First-principles data

When an N atom (in a molecule with no bond to the surface; bonded to 2 C and Ta; accepting an H bond from O) of intact adsorbed Ta(NMe2)5 on amorphous SiO2 with 4.1 OH per nm² (coverage 0.69 per nm²) is calculated with HSE06 ΔSCF on r2SCAN+rVV10 geometries (remark: its lab check passed, but had no case like this; one small patch, and a learned potential made the glass; the surface is metastable, as it has a lower form; at best metastable, as a reacted form is lower), the N 1s XPS peak position on a binding-energy scale zeroed at the adsorbate-free surface's vacuum level and calibrated with one measured line is 403.77 eV.
When an N atom (in C8H24N4Ta; bonded to 2 C and Ta; N-C 1.45 Å, N-Ta 2.04 Å) of reacted Ta(NMe2)5 (split into C8H24N4Ta (on Al and Ru), C2H5N (on Al and Ru) and H (on Ru)) on clean (110)-oriented RuAl surface (at a coverage of 1.00/nm²) is calculated with PBEsol ΔSCF on r2SCAN+rVV10 geometries (remark: its lab check passed, but had no case like this; other products may be lower; the hole is probably overscreened in this small cell; a charge-transfer final state, so the main line may lie higher), the N 1s binding energy (referenced to the Fermi level, calibrated to one measured line) is 398.46 eV.
We ran PBEsol ΔSCF on r2SCAN+rVV10 geometries on an N atom (in N2, which has no bond to the surface; bonded to N; one of 2 alike) of reacted N2O (split into N2 (with no bond to the surface) and O (on Si)) on Si(100)-(2×1), with one H on each dimer atom (coverage 0.85 per nm²) (remark: other products may be lower; less sure, as electrons probably drifted into a level that the hole pulls down; a charge-transfer final state, so the main line may lie higher) and found that its N 1s XPS peak position on a binding-energy scale zeroed at the adsorbate-free surface's vacuum level and calibrated with one measured line is 405.86 eV.
When an N atom (bonded to 2 N, and to Hf of the surface) of intact adsorbed benzotriazole on amorphous HfO2 with 6.7 OH per nm² (coverage 0.84 per nm²) is calculated with HSE06 ΔSCF on r2SCAN+rVV10 geometries (remark: its lab check passed, but had no case like this; one small patch, and a learned potential made the glass; less sure, as electrons probably drifted into a level that the hole pulls down), the N 1s XPS peak position on a binding-energy scale zeroed at the adsorbate-free surface's vacuum level and calibrated with one measured line is 405.72 eV.
We ran RPBE ΔSCF on r2SCAN+rVV10 geometries on an N atom (bonded to 2 C and Si) of intact adsorbed SiMe3(NMe2) on 0.25 ML O(fcc)/Ir(111)-(2×2) (at a coverage of 0.98/nm²) (remark: its lab check passed, but had no case like this; at best metastable, as a reacted form is lower) and found that its N 1s binding energy (referenced to the Fermi level, calibrated to one measured line) is 398.15 eV.
We ran r2SCAN ΔSCF on r2SCAN+rVV10 geometries on an N atom (bonded to 2 H and N, and to Si of the surface; donating an H bond to N) of intact adsorbed N2H4 on Si3N4 (amorphous, 4.3 NH2 + 4.3 NH per nm²) (at a coverage of 0.86/nm²) (remark: its lab check passed, but had no case like this; one small patch, and a learned potential made the glass; the surface is metastable, as it has a lower form) and found that its N 1s XPS peak position on a binding-energy scale zeroed at the adsorbate-free surface's vacuum level and calibrated with one measured line is 404.92 eV, its binding energy offset of the nitrogen 1s photoemission peak from the substrate's own peak is 3.90 eV, its N 1s CLS in the initial-state approximation, relative to the substrate peak is 3.03 eV and its core-hole screening contribution to the N 1s BE shift relative to the substrate signal is 0.87 eV.
When an N atom (in NH2; bonded to 2 H, and to 2 Mo of the surface) of the adsorbed product of the step NH3 → NH2* + H* (NH3 dissociates at a bond to H) on clean Mo(110) (at a coverage of 0.89/nm²) is calculated with RPBE ΔSCF on r2SCAN+rVV10 geometries (remark: the product may have lower forms), the N 1s binding energy (referenced to the Fermi level, calibrated to one measured line) is 398.06 eV.
When an N atom (bonded to 2 C) of gaseous N,N'-di-tert-butylacetamidine (HtBu-amd) (isolated molecule) is calculated with HSE06 ΔSCF on r2SCAN+rVV10 geometries, the nitrogen 1s ionisation energy referred to the vacuum level and calibrated against one measured line is 402.58 eV and the N 1s binding energy shift relative to N bonded to 3 H in gas-phase NH3 is -2.94 eV.
When an N atom (bonded to O, and to Ti of the surface) of intact adsorbed NO on clean (100)-oriented TiN surface (at a coverage of 0.86/nm²) is calculated with PBEsol ΔSCF on r2SCAN+rVV10 geometries (remark: its lab check passed, but had no case like this), the N 1s binding energy (referenced to the Fermi level, calibrated to one measured line) is 397.30 eV and the binding energy offset of the nitrogen 1s photoemission peak from the substrate's own peak is -0.13 eV.
When an N atom (in C9H17N2Zr; bonded to 2 C and Zr, and to Zr of the surface; one of 2 alike) of the adsorbed product of the step O-H* + ZrCp(NMe2)3 → O-Zr(C5H5)(NMe2)2* + HNMe2 on monoclinic ZrO2(-111) hydroxylated to 4.5 bridged OH groups/nm² (at a coverage of 0.75/nm²) is calculated with PBEsol ΔSCF on r2SCAN+rVV10 geometries (remark: its lab check passed, but had no case like this; the product may have lower forms), the N 1s XPS peak position on a binding-energy scale zeroed at the adsorbate-free surface's vacuum level and calibrated with one measured line is 402.80 eV.
When an N atom (bonded to 2 C and Zr, and to Ru of the surface; one of 2 alike) of intact adsorbed Zr(NMe2)4 on (2×2)-O_hcp/Ru(0001) at θ_O = 0.25 (at a coverage of 0.99/nm²) is calculated with PBEsol ΔSCF on r2SCAN+rVV10 geometries (remark: its lab check passed, but had no case like this), the N 1s binding energy (referenced to the Fermi level, calibrated to one measured line) is 397.75 eV.
When an N atom (bonded to H, N and C) of intact adsorbed benzotriazole on bare NiAl(110) (coverage 1.08 per nm²) is calculated with PBEsol ΔSCF on r2SCAN+rVV10 geometries (remark: its lab check passed, but had no case like this), the N 1s binding energy (referenced to the Fermi level, calibrated to one measured line) is 401.11 eV.
We ran HSE06 ΔSCF on r2SCAN+rVV10 geometries on a surface N atom (bonded to H and Al, and to Hf of the adsorbate; 0.1 Å above the adsorbate-free surface's top heavy atom) beside the adsorbed product of the step N-H* + N-Hf(NH2)3* → (N)2Hf(NH2)2* + NH3 (earlier: HfCl4 binds at N-H and loses Cl as HCl, then NH3 replaces the grafted group's Cl with NH2, releasing HCl (three times)) on AlN(10-10) with coadsorbed NH2 and H, one on each first-layer Al and N atom, respectively (at a coverage of 1.08/nm²) (remark: its lab check passed, but had no case like this; the product may have lower forms) and found that its N 1s XPS peak position on a binding-energy scale zeroed at the adsorbate-free surface's vacuum level and calibrated with one measured line is 400.73 eV and its binding energy offset of the nitrogen 1s photoemission peak from the substrate's own peak is -0.21 eV.
We ran RPBE ΔSCF on r2SCAN+rVV10 geometries on an N atom (in C8H21N2Si; bonded to 2 C and Si, and to Si of the surface; one of 2 alike) of reacted SiH2(NEt2)2 (split into C8H21N2Si (on Co and Si) and H (on Co)) on uncovered (111) face of CoSi2 with a terminal silicon–cobalt–silicon trilayer (at a coverage of 0.91/nm²) (remark: its lab check passed, but had no case like this; other products may be lower) and found that its N 1s binding energy (referenced to the Fermi level, calibrated to one measured line) is 399.37 eV.
When an N atom (bonded to 2 C) of gaseous N,N'-diisopropylacetamidine (HiPr-amd) (free molecule) is calculated with RPBE ΔSCF on r2SCAN+rVV10 geometries, the nitrogen 1s ionisation energy referred to the vacuum level and calibrated against one measured line is 402.65 eV and the N 1s binding energy shift relative to N bonded to 3 H in gas-phase NH3 is -2.87 eV.
When an N atom (in N2; bonded to N, and to Co of the surface) of reacted N2O (split into N2 (on Co) and O (on Co)) on clean Co(0001) (at a coverage of 1.19/nm²) is calculated with RPBE ΔSCF on r2SCAN+rVV10 geometries (remark: other products may be lower), the N 1s binding energy (referenced to the Fermi level, calibrated to one measured line) is 400.02 eV.